Within optB86b-vdW, Ag3Al5 (P-6m2, hexagonal) (remark: doubtful) is found to have an electronic density of states near the Fermi level (within about 0.2 eV) of 0.345 states/eV per atom.

γ-MoC (P-6m2) (+3% biaxial strain in the (10-10) plane) was studied in PBEsol, where its electronic density of states near the Fermi level (within about 0.2 eV) equals 0.227 states/eV per atom, its Fermi-surface average of vF equals 5.209 10⁵ m/s, its strain energy per atom equals 43.45 meV atom⁻¹ and its average in-plane stress (σxx + σyy)/2 (tensile > 0) equals 21.93 GPa.

Within LDA, ZrNi2Ag3 (P6/mmm) (on the lattice of ZrNi2Zn3) is found to have an electronic density of states near the Fermi level (within about 0.2 eV) of 0.562 states/eV per atom and a largest local spin magnetic moment μ_spin of 0.000 μB.

TaNbV4 (F-43m, cubic) was studied in rev-vdW-DF2 (remark: doubtful: the average over energy may be far from the value at the Fermi level itself, and can even change the other way), where its electronic density of states near the Fermi level (within about 0.2 eV) equals 1.482 states/eV per atom.